Calculated properties

formula, space group, system, functional, remark, mean electron mass [electron masses]
NaCl, R3m, -, hybrid DFT (HSE06), -, 0.48
C16H11ClO, P1, uniaxially strained by +0.75% along [010], HSE06+D3(BJ), doubtful: the cell may not be fully relaxed, 5.61
Al4SrBaTe4Se4, C222, -, DFT (LDA), -, 0.40
WMoAs2Br2, P3m1, "+2% biaxial strain in the (0001) plane, other dimensions held", rev-vdW-DF2, -, 0.54
BaGe3O4, P-62c, -, DFT (r2SCAN), -, 0.53
spinel CdIn2O4, Fd-3m, at 4 GPa, DFT (LDA), -, 0.17
C2H7N3O2, P-1, -, rVV10, -, 3.35
CIN, R3m, -, TASK, doubtful, 0.92
CaOF, C2/m, "+3.6% biaxial strain in the (001) plane, other dimensions held", r²SCAN+rVV10, -, 1.18
CaBa2Se2F2, P-4m2, -, DFT (r2SCAN), -, 0.87
As8SeS5Te6, Pm, -, r²SCAN+D3(BJ), -, 0.21
LaHI2, P63/mmc, -, HSE12s, -, 0.84